{"formula": "AlN (aluminum nitride)", "sg": "P6₃mc", "case": "ordered alloy with boron at a site fraction x = 1/4 on the aluminum sublattice, wz-Al₃BN₄, charge-neutral, SG Cm, B in fully occupied (0001) layers, shear loading on (101̄0) along [1̄21̄0], remaining stresses relaxed", "xc": "HSE06 on r2SCAN geometries", "remark": "not checked against measurements; the cell distorts with no load, and only one orientation of that was followed; B has broken a bond, so the cell is no longer wurtzite; earlier instabilities weren't tested", "ideal shear strength (estimated at r2SCAN's peak strain) [GPa]": 11.8}